| compound | space group | system | method | magnetic moment [μB/atom] |
|---|---|---|---|---|
| RuIrCo | P3m1 | pressurized to 12 GPa | DFT (PBEsol) | 0.00 |